| Formula | Space group | Functional | Result |
|---|---|---|---|
| ScZnZr₆ | Amm2, No. 38 | r²SCAN | mean Bader basin volume (Sc) 13.3 Å³; mean Bader basin volume (Zr) 23.6 Å³; mean Bader basin volume (Zn) 24.0 Å³ |
| IrNi₄V | C2/m, No. 12 | r²SCAN | mean Bader basin volume (V) 9.1 Å³; mean Bader basin volume (Ni) 10.8 Å³; mean Bader basin volume (Ir) 16.4 Å³ |
| NiZn₃Zr₂ | P6₃/mmc, No. 194 | r²SCAN | mean Bader basin volume (Zr) 16.2 Å³; mean Bader basin volume (Ni) 16.1 Å³; mean Bader basin volume (Zn) 15.5 Å³ |
| C4H14N2O16Se6Zn2 | P-1 | r²SCAN+rVV10 | mean Bader basin volume (N) 10.3 Å³; mean Bader basin volume (H) 4.2 Å³; mean Bader basin volume (Zn) 8.7 Å³; mean Bader basin volume (C) 8.2 Å³; mean Bader basin volume (Se) 15.2 Å³; mean Bader basin volume (O) 14.8 Å³ |
| Sn₄Zr₅ | P6₃/mcm, No. 193 | r²SCAN | mean Bader basin volume (Zr) 17.3 Å³; mean Bader basin volume (Sn) 28.6 Å³ |
| Cl₄CsLiZn | P2₁/m, No. 11 | r²SCAN+rVV10 | mean Bader basin volume (Cs) 37.3 Å³; mean Bader basin volume (Li) 3.8 Å³; mean Bader basin volume (Zn) 12.2 Å³; mean Bader basin volume (Cl) 32.6 Å³ |
| F₄PuRb | Pnma, No. 62 | r²SCAN+U | mean Bader basin volume (Rb) 23.9 Å³; mean Bader basin volume (Pu) 17.4 Å³; mean Bader basin volume (F) 14.1 Å³ |
| AsMnPt₅ | P4/mmm, No. 123 | r²SCAN | mean Bader basin volume (Mn) 9.7 Å³; mean Bader basin volume (Pt) 17.6 Å³; mean Bader basin volume (As) 12.8 Å³ |
| Au₄In₂Rb | I4/mcm, No. 140 | r²SCAN | mean Bader basin volume (Rb) 26.1 Å³; mean Bader basin volume (Au) 24.7 Å³; mean Bader basin volume (In) 20.5 Å³ |
| Fe₂O₃Pr₂Se₂ | I4/mmm, No. 139 | r²SCAN | mean Bader basin volume (Pr) 18.2 Å³; mean Bader basin volume (Fe) 10.7 Å³; mean Bader basin volume (O) 13.0 Å³; mean Bader basin volume (Se) 28.4 Å³ |
| Au₄BaPt₂ | I4/mmm, No. 139 | r²SCAN | mean Bader basin volume (Ba) 21.4 Å³; mean Bader basin volume (Pt) 19.2 Å³; mean Bader basin volume (Au) 19.7 Å³ |
| O₈SnTaTi₂ | Cmmm, No. 65 | r²SCAN+U | mean Bader basin volume (Ti) 7.5 Å³; mean Bader basin volume (Sn) 9.9 Å³; mean Bader basin volume (Ta) 8.9 Å³; mean Bader basin volume (O) 12.7 Å³ |
| LaOS₂Te | P4/nmm, No. 129 | r²SCAN | mean Bader basin volume (La) 19.2 Å³; mean Bader basin volume (O) 12.7 Å³; mean Bader basin volume (Te) 24.6 Å³; mean Bader basin volume (S) 26.5 Å³ |
| AsOTiY | P4/nmm, No. 129 | r²SCAN | mean Bader basin volume (Y) 13.9 Å³; mean Bader basin volume (Ti) 12.4 Å³; mean Bader basin volume (As) 30.2 Å³; mean Bader basin volume (O) 13.3 Å³ |
| Cl₆LiNaOs | P3̄1c, No. 163 | r²SCAN | mean Bader basin volume (Na) 9.6 Å³; mean Bader basin volume (Li) 3.6 Å³; mean Bader basin volume (Os) 13.8 Å³; mean Bader basin volume (Cl) 30.1 Å³ |
| Ge₂KO₆Y | C2/c, No. 15 | r²SCAN | mean Bader basin volume (K) 18.0 Å³; mean Bader basin volume (Y) 12.5 Å³; mean Bader basin volume (Ge) 8.0 Å³; mean Bader basin volume (O) 16.2 Å³ |